Computed values

## β-silicon nitride, H interstitial paired with a Ti-on-Si substitution, in the q = +1 charge state
r²SCAN results
remark: such values missed their lab check
ΔEB(N 1s) w.r.t. perfect bulk (initial-state approx., 1 atom, 1.1 Å from defect center): 1.70 eV
ΔEB(N 1s) w.r.t. perfect bulk (initial-state approx., 1 atom, 1.9 Å from defect center): 0.43 eV
ΔEB(N 1s) w.r.t. perfect bulk (initial-state approx., 1 atom, 2.3 Å from defect center): 0.57 eV
ΔEB(N 1s) w.r.t. perfect bulk (initial-state approx., 1 atom, 2.4 Å from defect center): 1.08 eV
N 1s binding energy shift from the defect-free crystal in the initial-state approximation, for one atom 2.8 Å from the defect centre (lower value of 2 site types at this distance): 0.30 eV
initial-state N 1s core-level binding energy shift relative to the pristine crystal for an atom 2.8 Å from the defect center (higher value of 2 inequivalent site types at that distance): 0.81 eV